- CoMn [Pm-3m, No. 221]: DFT-r2SCAN formation energy from the elements -0.15 eV atom⁻¹
- Pd2B [C2/m, No. 12]: DFT-HSE06 (remark: doubtful: it includes the strain energy of another functional's geometry) formation energy from the elements -0.28 eV atom⁻¹
- As3PO4F4 [P1, No. 1]: r²SCAN+D3(BJ) formation energy from the elements -1.80 eV atom⁻¹
- ZnGa2Te2Se2 [C2, No. 5]: MACE-MPA-0 (machine-learned potential) formation energy from the elements -0.53 eV atom⁻¹
- LaGa2Sb [P4/mmm, No. 123]: MACE-MPA-0 (machine-learned potential) formation energy from the elements -0.61 eV atom⁻¹
- Zn5AgSi [P4/mmm, No. 123]: MS-PBEl formation energy from the elements 0.10 eV atom⁻¹
- BaAg2F8 [I422]: DFT-PBEsol formation energy from the elements -1.87 eV atom⁻¹
- HfWO5 [Amm2, No. 38]: optB88-vdW (remark: doubtful: it includes the strain energy of another functional's geometry) formation energy from the elements -2.65 eV atom⁻¹
- Heusler AuAgZn2: DFT (LDA) formation energy from the elements -0.17 eV atom⁻¹
- TiGe3Te8 [P2, No. 3]: MACE-MPA-0 (machine-learned potential) formation energy from the elements -0.15 eV atom⁻¹
- Ca2ZnCdSi2 [C2/m, No. 12]: DFT-r2SCAN formation energy from the elements -0.46 eV atom⁻¹
- Nb6PtSn [Pm-3, No. 200]: DFT-HSE06 formation energy from the elements -0.33 eV atom⁻¹
- PdS6F2 [C2/m, No. 12]: r²SCAN+rVV10 formation energy from the elements -0.55 eV atom⁻¹
- Cu2IrAg [P4/mmm]: AM05 (remark: doubtful: it includes the strain energy of another functional's geometry) formation energy from the elements 0.18 eV atom⁻¹
- MoW7 [P4/mmm, No. 123]: PET-OMAD-S (machine-learned potential) formation energy from the elements 0.00 eV atom⁻¹
- La3YO4F4 [I4mm, No. 107]: DFT-PBEsol formation energy from the elements -3.88 eV atom⁻¹
- Cd2SeTe [I-42d]: PET-OMAD-S (machine-learned potential) formation energy from the elements -0.46 eV atom⁻¹
- YScO3 [R3c]: LAK formation energy from the elements -3.89 eV atom⁻¹
- FePt2Zn [P4/mmm]: DFT-HSE06 formation energy from the elements -0.63 eV atom⁻¹
- SnAu2Sb [Pm, No. 6]: DFT-HSE06 (remark: doubtful: it includes the strain energy of another functional's geometry) formation energy from the elements -0.04 eV atom⁻¹
- InAl3As2Sb2 [Cm]: SCAN+rVV10 formation energy from the elements -0.29 eV atom⁻¹
- SrZnNBr [R-3m]: PET-MAD-S 1.6+D3(BJ) (machine-learned potential) formation energy from the elements -0.96 eV atom⁻¹
- InAuZrCl6 [P3m1, No. 156]: SevenNet-l3i5 (machine-learned potential) (remark: doubtful: it relaxed to a cell whose proportions differ from the given one's by over 8%) formation energy from the elements -1.20 eV atom⁻¹
- Ti4SnS5Se5 [P3m1, No. 156]: optB88-vdW (remark: doubtful: it includes the strain energy of another functional's geometry) formation energy from the elements -1.13 eV atom⁻¹